Computed values

When gaseous Mo(iPr)Cl5 (name: pentachloro(isopropyl)molybdenum) is calculated with G0W0@ωB97X-D3(BJ)//ωB97X-D3(BJ) (remark: not checked against measurements), the binding energy of the occupied level numbered 13 from the HOMO, degenerate sets counted once is 15.0 eV, the binding energy of the occupied level numbered 14 from the HOMO, degenerate sets counted once is 15.7 eV, the binding energy of the occupied level numbered 15 from the HOMO, degenerate sets counted once is 16.4 eV, the binding energy of the occupied level numbered 16 from the HOMO, degenerate sets counted once is 17.2 eV, the binding energy of the occupied level numbered 17 from the HOMO, degenerate sets counted once is 20.3 eV and the binding energy of the occupied level numbered 18 from the HOMO, degenerate sets counted once is 23.6 eV.

When gaseous HfI(NMe2)3 (name: tris(dimethylamido)iodohafnium) is calculated with G0W0@ωB97X-D3(BJ)//ωB97X-D3(BJ) (remark: not checked against measurements), the binding energy of the occupied level numbered 13 from the HOMO, degenerate sets counted once is 19.9 eV, the binding energy of the occupied level numbered 14 from the HOMO, degenerate sets counted once is 23.0 eV and the binding energy of the occupied level numbered 15 from the HOMO, degenerate sets counted once is 27.2 eV.

When gaseous CuCl(SMe2) (name: chloro(dimethyl sulfide)copper) is calculated with G0W0@ωB97X-D3(BJ)//ωB97X-D3(BJ) (remark: not checked against measurements), the binding energy of the occupied level numbered 13 from the HOMO, degenerate sets counted once is 21.2 eV, the binding energy of the occupied level numbered 14 from the HOMO, degenerate sets counted once is 22.4 eV, the binding energy of the occupied level numbered 15 from the HOMO, degenerate sets counted once is 24.2 eV and the binding energy of the occupied level numbered 16 from the HOMO, degenerate sets counted once is 26.6 eV.

We ran G0W0@ωB97X-D3(BJ)//ωB97X-D3(BJ) on gaseous AlMe(SMe) (name: (methanethiolato)(methyl)aluminium) (remark: not checked against measurements) and found that its binding energy of the occupied level numbered 13 from the HOMO, degenerate sets counted once is 22.1 eV and its binding energy of the occupied level numbered 14 from the HOMO, degenerate sets counted once is 24.0 eV.

When gaseous Ta(NtBu)Br3 (name: tribromo(tert-butylimido)tantalum) is calculated with G0W0@ωB97X-D3(BJ)//ωB97X-D3(BJ) (remark: not checked against measurements), the binding energy of the occupied level numbered 13 from the HOMO, degenerate sets counted once is 18.1 eV, the binding energy of the occupied level numbered 14 from the HOMO, degenerate sets counted once is 22.6 eV, the binding energy of the occupied level numbered 15 from the HOMO, degenerate sets counted once is 23.2 eV, the binding energy of the occupied level numbered 16 from the HOMO, degenerate sets counted once is 23.7 eV and the binding energy of the occupied level numbered 17 from the HOMO, degenerate sets counted once is 27.0 eV.

We ran G0W0@ωB97X-D3(BJ)//ωB97X-D3(BJ) on gaseous Mo(NtBu)Br2 (name: dibromo(tert-butylimido)molybdenum) (remark: not checked against measurements) and found that its binding energy of the occupied level numbered 13 from the HOMO, degenerate sets counted once is 12.3 eV, its binding energy of the occupied level numbered 14 from the HOMO, degenerate sets counted once is 13.1 eV, its binding energy of the occupied level numbered 15 from the HOMO, degenerate sets counted once is 13.5 eV, its binding energy of the occupied level numbered 16 from the HOMO, degenerate sets counted once is 13.8 eV, its binding energy of the occupied level numbered 17 from the HOMO, degenerate sets counted once is 14.6 eV and its binding energy of the occupied level numbered 18 from the HOMO, degenerate sets counted once is 15.9 eV.

We ran G0W0@ωB97X-D3(BJ)//ωB97X-D3(BJ) on gaseous Rh(NH2)2 (name: diamidorhodium) (remark: not checked against measurements) and found that its binding energy of the occupied level numbered 13 from the HOMO, degenerate sets counted once is 16.2 eV and its binding energy of the occupied level numbered 14 from the HOMO, degenerate sets counted once is 25.9 eV.

When gaseous LaCp2H (name: bis(cyclopentadienyl)hydridolanthanum) is calculated with G0W0@ωB97X-D3(BJ)//ωB97X-D3(BJ) (remark: not checked against measurements), the binding energy of the occupied level numbered 13 from the HOMO, degenerate sets counted once is 26.8 eV and the binding energy of the occupied level numbered 14 from the HOMO, degenerate sets counted once is 27.3 eV.

We ran G0W0@ωB97X-D3(BJ)//ωB97X-D3(BJ) on gaseous As(NCO)3 (name: tris(isocyanato)arsine) (remark: not checked against measurements) and found that its binding energy of the occupied level numbered 13 from the HOMO, degenerate sets counted once is 23.1 eV, its binding energy of the occupied level numbered 14 from the HOMO, degenerate sets counted once is 29.3 eV, its binding energy of the occupied level numbered 15 from the HOMO, degenerate sets counted once is 29.9 eV and its binding energy of the occupied level numbered 16 from the HOMO, degenerate sets counted once is 34.6 eV.

When gaseous Al(NEtMe)2 (name: bis(ethylmethylamido)aluminium) is calculated with G0W0@ωB97X-D3(BJ)//ωB97X-D3(BJ) (remark: not checked against measurements), the binding energy of the occupied level numbered 13 from the HOMO, degenerate sets counted once is 15.9 eV, the binding energy of the occupied level numbered 14 from the HOMO, degenerate sets counted once is 16.6 eV, the binding energy of the occupied level numbered 15 from the HOMO, degenerate sets counted once is 19.3 eV, the binding energy of the occupied level numbered 16 from the HOMO, degenerate sets counted once is 21.6 eV, the binding energy of the occupied level numbered 17 from the HOMO, degenerate sets counted once is 23.7 eV and the binding energy of the occupied level numbered 18 from the HOMO, degenerate sets counted once is 27.1 eV.

We ran G0W0@ωB97X-D3(BJ)//ωB97X-D3(BJ) on gaseous W(CF3)Cl5 (name: pentachloro(trifluoromethyl)tungsten) (remark: not checked against measurements) and found that its binding energy of the occupied level numbered 13 from the HOMO, degenerate sets counted once is 15.3 eV, its binding energy of the occupied level numbered 14 from the HOMO, degenerate sets counted once is 15.7 eV, its binding energy of the occupied level numbered 15 from the HOMO, degenerate sets counted once is 15.8 eV, its binding energy of the occupied level numbered 16 from the HOMO, degenerate sets counted once is 16.9 eV, its binding energy of the occupied level numbered 17 from the HOMO, degenerate sets counted once is 19.4 eV and its binding energy of the occupied level numbered 18 from the HOMO, degenerate sets counted once is 20.1 eV.

We ran G0W0@ωB97X-D3(BJ)//ωB97X-D3(BJ) on gaseous SbO(OH)2 (name: dihydroxooxoantimony) (remark: not checked against measurements) and found that its binding energy of the occupied level numbered 13 from the HOMO, degenerate sets counted once is 31.1 eV and its binding energy of the occupied level numbered 14 from the HOMO, degenerate sets counted once is 31.5 eV.

We ran G0W0@ωB97X-D3(BJ)//ωB97X-D3(BJ) on gaseous Fe(CO)3(N2) (name: tricarbonyl(dinitrogen)iron) (remark: not checked against measurements) and found that its binding energy of the occupied level numbered 13 from the HOMO, degenerate sets counted once is 18.6 eV, its binding energy of the occupied level numbered 14 from the HOMO, degenerate sets counted once is 19.0 eV, its binding energy of the occupied level numbered 15 from the HOMO, degenerate sets counted once is 20.5 eV, its binding energy of the occupied level numbered 16 from the HOMO, degenerate sets counted once is 34.6 eV and its binding energy of the occupied level numbered 17 from the HOMO, degenerate sets counted once is 35.6 eV.

We ran G0W0@ωB97X-D3(BJ)//ωB97X-D3(BJ) on gaseous MoCl3(NCMe) (name: (acetonitrile)trichloromolybdenum) (remark: not checked against measurements) and found that its binding energy of the occupied level numbered 13 from the HOMO, degenerate sets counted once is 16.7 eV, its binding energy of the occupied level numbered 14 from the HOMO, degenerate sets counted once is 17.5 eV, its binding energy of the occupied level numbered 15 from the HOMO, degenerate sets counted once is 18.9 eV, its binding energy of the occupied level numbered 16 from the HOMO, degenerate sets counted once is 23.7 eV, its binding energy of the occupied level numbered 17 from the HOMO, degenerate sets counted once is 24.0 eV and its binding energy of the occupied level numbered 18 from the HOMO, degenerate sets counted once is 26.4 eV.

When gaseous SiMeI2 (name: diiodo(methyl)silicon) is calculated with G0W0@ωB97X-D3(BJ)//ωB97X-D3(BJ) (remark: not checked against measurements), the binding energy of the occupied level numbered 13 from the HOMO, degenerate sets counted once is 15.6 eV, the binding energy of the occupied level numbered 14 from the HOMO, degenerate sets counted once is 16.1 eV, the binding energy of the occupied level numbered 15 from the HOMO, degenerate sets counted once is 21.1 eV, the binding energy of the occupied level numbered 16 from the HOMO, degenerate sets counted once is 21.9 eV, the binding energy of the occupied level numbered 17 from the HOMO, degenerate sets counted once is 23.0 eV and the binding energy of the occupied level numbered 18 from the HOMO, degenerate sets counted once is 23.1 eV.

When gaseous P(NH2)2 (name: diamidophosphorus) is calculated with G0W0@ωB97X-D3(BJ)//ωB97X-D3(BJ) (remark: not checked against measurements), the binding energy of the occupied level numbered 13 from the HOMO, degenerate sets counted once is 27.9 eV.